According to r²SCAN on HSE06 geometries, the aluminum-boron pair (Al_B–B_N) in h-boron nitride (space group P6_3/mmc) (at the measured lattice, charge +1, spin 1/2, about Cs symmetry, nucleus: N with 3 B at 1.45 to 1.47 Å, 2.41 Å from the atom with the most spin, mean of 2 alike) (remark: in a test radical the isotropic part was over 25% off the all-electron value) has a ¹⁴N isotropic hyperfine coupling constant of 2.91 MHz and a ¹⁴N anisotropic hyperfine constant b (A∥ = a + 2b) of 1.85 MHz.
At the r²SCAN level, chromium substituting for lanthanum in hexagonal lanthana (overall spin moment 0 μB when the defect charge is +3, 1 μB when it is +2) (remark: this method missed its lab check) shows a (3+/2+) charge transition level above the VBM of 0.73 eV and a (3+/2+) charge transition level below the CBM of 3.49 eV.